At the PBEsol on HSE06 bands with spin–orbit coupling level, electron carriers in HfSe3 (No. 11) shows an energy of the highest-frequency phonon mode of 38 meV.

According to PBEsol with spin–orbit coupling, W3Mo (Immm) has an energy of the highest-frequency phonon mode of 33 meV.

According to r2SCAN meta-GGA, PdGa (P213) has an energy of the highest-frequency phonon mode of 29 meV.

According to r2SCAN meta-GGA, Pd5HgAs (No. 123) has an energy of the highest-frequency phonon mode of 30 meV.

According to r2SCAN meta-GGA, Ca3CuAg (No. 11) has an energy of the highest-frequency phonon mode of 24 meV.

At the r2SCAN meta-GGA level, Mo2C (No. 166) shows an energy of the highest-frequency phonon mode of 86 meV.

According to r2SCAN meta-GGA, LaNiC2 (No. 38) has an energy of the highest-frequency phonon mode of 170 meV.

According to r2SCAN meta-GGA, PrZn5 (P6/mmm) has an energy of the highest-frequency phonon mode of 30 meV.

According to r2SCAN meta-GGA, purple plague (AuAl2) has an energy of the highest-frequency phonon mode of 40 meV.

At the PBEsol with spin–orbit coupling level, Ag3Sn (No. 44) shows an energy of the highest-frequency phonon mode of 21 meV.

At the PBEsol with spin–orbit coupling level, B1 ThC shows an energy of the highest-frequency phonon mode of 59 meV.

According to r2SCAN meta-GGA, Y4Rh9Ge5 (R-3m) has an energy of the highest-frequency phonon mode of 40 meV.